{"compound": "Ga8RuSc2", "space_group": "P4/mmm", "system": "(113) surface plane", "method": "RPBE", "remark": "on (113), next to Ga, Ru and Sc", "barrier to splitting adsorbed N2 in RPBE [eV]": 2.45, "energy of N2's fragments side by side in RPBE [eV]": 0.12, "transition-state energy for splitting N2 in RPBE [eV]": 1.937}
{"compound": "ordered Hf0.75Ti0.25O2", "space_group": "P-1", "method": "r²SCAN", "theoretical band gap [eV]": 3.3}
{"compound": "Fe2ZrSi2", "space_group": "I4/mmm", "system": "(001) surface plane, sites: 1", "method": "RPA, on RPBE's structures", "remark": "relaxed again to a c axis 11% shorter than its try's", "adsorption energy of H in the RPA [eV]": -0.23}
{"compound": "In", "space_group": "Fm-3m", "system": "(110) surface plane", "method": "r2SCAN+rVV10", "surface energy [J/m²]": 0.6, "experiment": "In (phase not stated): mean surface energy 0.674 J/m² (high temperature, printed temperature unit doubtful)"}